Computed values

## Sr2PdAg3Sb4 in P-4m2, neutral Pd vacancy, 40-atom cell, from the pure elements
PET-MAD-S 1.6 (machine-learned potential) results
E_form: 1.04 eV

## rhombohedral Sn2Ge3SeTe4 in R3m, #160, (11-20) slab, film thickness 6.5 Å
HSE06 results
remark: doubtful: the cell's symmetry or starting geometry may have kept it from a lower structure
calculated smallest direct gap: 1.056 eV

## monoclinic HfTaTi2Se8 in Cm, #8, two-dimensional (2D) nanosheet, 1 layer thick
r2SCAN+SOC results
remark: doubtful: it includes the strain energy of another functional's geometry
E_form: -1.24 eV/atom

## NbMn2S6, sheet
r2SCAN results
DOS near EF (about ±0.4 eV): 0.359 states/eV per atom
spin polarization near the Fermi level: -36.46 %
maximum spin magnetic moment on a single atom: 2.893 μ_B

## monoclinic Nb3Co2Rh in Cm, #8
PBEsol results
average volume per atom: 14.2 Å³/atom

## B6C in R-3m
r2SCAN+SOC results
DOS near EF (about ±0.4 eV): 0.148 states/eV per atom

## trigonal MgI2 in P3m1, #156, two-dimensional (2D) nanosheet, 2-layer
optB86b-vdW results
harmonic mean of the directional hole effective masses: 0.679 mₑ

## tetragonal Zr5ScSn2 in I4/mmm, #139
PET-MAD-S 1.6 (machine-learned potential) results
modulus of rigidity (Hill average): 38.34 GPa
isotropic Young's modulus in the Voigt–Reuss–Hill (VRH) scheme: 100.1 GPa
ω_max(Γ) of the simulation cell: 225.6 1/cm
alloy formation enthalpy from the Pm-3m parent compounds Sc3Sn and Zr3Sn: 8.919 meV/atom
Poisson's ratio (Hill): 0.306
polycrystalline longitudinal elastic wave velocity vl: 4.444 km/s

## monoclinic La2Zn3Ga2 in C2/m, #12
PBEsol results
DOS near EF (about ±0.4 eV): 0.609 states/eV per atom
modulus of rigidity (Hill average): 30.56 GPa
isotropic Young's modulus in the Voigt–Reuss–Hill (VRH) scheme: 79.36 GPa
Poisson's ratio (Hill): 0.298
polycrystalline longitudinal elastic wave velocity vl: 3.889 km/s
polycrystalline transverse sound velocity: 2.084 km/s

## monoclinic Si4CGe3 in C2, #5, neutral carbon self-interstitial, 64-atom supercell, elemental reference states
PBEsol results
E_form: 2.90 eV

## monoclinic ScInS3 in Cc, #9, substitutional chlorine impurity at the sulfur site (next to 2 In and 1 Sc), 1 out of 18
rVV10 results
remark: doubtful
total spin magnetic moment of the cell: 0.118 μ_B
maximum spin magnetic moment on a single atom: 0.014 μ_B

## tetragonal AgCuSn in I4/mmm, #139, (100) slab, film thickness 8.2 Å
PBEsol results
E_surf: 0.96 J/m2

## VMoF6 in R-3, neutral Mo-on-V antisite, 32-atom cell
LDA results
remark: doubtful
total spin magnetic moment of the cell: 9 μ_B
maximum spin magnetic moment on a single atom: 2.254 μ_B

## HfRh2Zn in Fm-3m, neutral H interstitial, 32-atom cell, from the pure elements
PBEsol results
E_form: 0.48 eV

## orthorhombic TaPt in Cmcm, #63, (010) slab, film thickness 10.4 Å
PET-MAD-S 1.6 (machine-learned potential) results
E_surf: 2.56 J/m2

## L10 NiFe in P4/mmm, #123, substitutional rhenium impurity at the nickel site, 25% Re substitution
PBEsol results
DOS near EF (about ±0.4 eV): 1.073 states/eV per atom
spin polarization near the Fermi level: -13.00 %
total spin magnetic moment of the cell: 8.276 μ_B
maximum spin magnetic moment on a single atom: 1.904 μ_B